Computed values

SrY₂F₈ (space group C2, monoclinic), (001)-oriented surface, d_slab = 5.1 Å by r²SCAN => ionization potential 8.64 eV
BaSbO₂Cl (space group Cmcm, orthorhombic), (100)-oriented surface, d_slab = 8.7 Å by EV93 => ionization potential 5.25 eV